First-principles data

AgTb₂Zn (001) surface (P4/mmm, No. 123) / r2SCAN+rVV10 / specific surface energy 1.5 J/m2
silver bismuth disulfide (AgBiS₂) (R3̄m, No. 166) / optB86b-vdW / enthalpy of formation -0.3 eV atom⁻¹ [experiment: AgBiS2 (phase not stated): formation enthalpy = -118.6 kJ/mol, or -0.3073 eV/atom (298 K, EMF)]